Q: What does r2SCAN meta-GGA give for trigonal CsHf2N3 in P-3m1, no. 164?
A: The shear modulus is 79 GPa and the Young's modulus is 200 GPa.

Q: What does HSE06 hybrid DFT give for hexagonal NbPo2 in P63/mmc, no. 194?
A: The computed band gap is 0.28 eV.

Q: What does HSE06 hybrid DFT give for monoclinic Ag2BeGeS4 in Pc, no. 7?
A: The computed least direct gap is 2.76 eV, the computed band gap with spin-orbit coupling is 2.75 eV, the density is 4.42 g/cm³ and the energy above competing phases is 2 meV/atom.

Task: estimate the r2SCAN+rVV10 result for rhombohedral NaDyTe2 in R-3m, no. 166.
Answer: energy of formation -1.57 eV per atom

Task: estimate the r2SCAN+rVV10 result for tetragonal MgGaIO6 in P42nm, no. 102.
Answer: density 5.60 g/cm³, energy above competing phases -29 meV/atom and cohesive energy 4.11 eV/atom

Task: estimate the the study of doping limits (r2SCAN, against HSE06's band edges) result for monoclinic Zn2ZrTiN4 in Pc, no. 7.
Answer: n-type doping limit below the conduction-band bottom 1.07 eV, p-type doping limit above the valence-band top 1.54 eV and lower doping limit 1.07 eV

Q: What does DFT (PBEsol) give for a (100)-oriented surface of monoclinic Pt4BeGe2Si in P21, no. 4?
A: The work function is 4.75 eV.

Task: estimate the HSE06 hybrid DFT result for NbO(PO4) in P4/nmm.
Answer: computed least direct gap 5.28 eV, computed band gap with spin-orbit coupling 4.99 eV, density 3.95 g/cm³ and energy above competing phases 22 meV/atom

Q: What does r2SCAN meta-GGA give for NaSc2Ti6Mo2N11 in R-3m?
A: The bulk modulus is 243 GPa.

Task: estimate the r2SCAN meta-GGA result for tetragonal MgCrZr2N4 in I4/mmm, no. 139.
Answer: computed band gap 0.00 eV

Q: What does r2SCAN meta-GGA give for hexagonal BaPtZn in P63/mmc, no. 194?
A: The shear modulus is 22 GPa and the Young's modulus is 57 GPa.

Q: What does r2SCAN meta-GGA give for monoclinic Pt12Cu8Be in C2/m, no. 12?
A: The density is 16.44 g/cm³, the energy above competing phases is 54 meV/atom, the cohesive energy is 5.09 eV/atom and the states at Fermi level is 0.55 per eV per atom.

Q: What does r2SCAN+rVV10 give for monoclinic RbGaC9Te2 in C2/m, no. 12?
A: The net moment is 0.00 μB per atom.

Q: What does DFT (PBEsol) give for pyrochlore yttrium hafnate in Fd-3m, no. 227?
A: The energy of formation is -3.59 eV per atom.

Q: What does r2SCAN meta-GGA give for monoclinic TlLaW2O8 in P2, no. 3?
A: The volume is 14.4 Å³ per atom.

Task: estimate the r2SCAN meta-GGA result for tetragonal Ta2Ni3Pd3 in P4mm, no. 99.
Answer: density 13.03 g/cm³, energy above competing phases 44 meV/atom, cohesive energy 5.64 eV/atom and states at Fermi level 0.37 per eV per atom

Q: What does r2SCAN meta-GGA give for Bi2Si4O11 in P42/m?
A: The density is 4.16 g/cm³, the energy above competing phases is 72 meV/atom and the cohesive energy is 5.68 eV/atom.

Q: What does r2SCAN meta-GGA give for trigonal RbAl9Ti2O18 in P-3m1, no. 164?
A: The energy of formation is -3.17 eV per atom.

Q: What does RPBE give for a (210)-oriented surface of orthorhombic scandium monosilicide in Pnma, no. 62?
A: The adsorption energy of H by RPBE is -0.14 eV.

Q: What does r2SCAN meta-GGA give for a (0001)-oriented surface of rhombohedral W4C3O2 in R-3m, no. 166?
A: The work function is 7.22 eV.

Task: estimate the r2SCAN meta-GGA result for a neutral O vacancy in Ra4HfZr2TaO12 in P4/mmm.
Answer: change of the net moment by a vacancy 0.00 μB

Q: What does r2SCAN meta-GGA give for orthorhombic LuFeCo in Imma, no. 74?
A: The energy of formation is -0.19 eV per atom.

Task: estimate the r2SCAN meta-GGA result for tetragonal Ti3Si2 in P4/mbm, no. 127 (elements: metals).
Answer: energy of the cheapest swap of two unlike atoms 3.71 eV

Q: What does r2SCAN meta-GGA give for hexagonal Ta3N2 in P63/mmc, no. 194 (ISPIN = 1)?
A: The computed band gap is 0.00 eV.